Calculated properties

Mo(CH2CHCH)(a) → Mo(a) + CH2CHCH(a) on the (110) face of molybdenum | rev-vdW-DF2 | stretched Mo-C bond length in the TS geometry (bond breaking): 3.46 angstrom | imaginary frequency of the transition state (magnitude, rigid slab): 60 1/cm | net adsorbate charge at the transition state from Bader analysis: -1.12 e | zero-point energy correction to the forward activation energy: 0.01 eV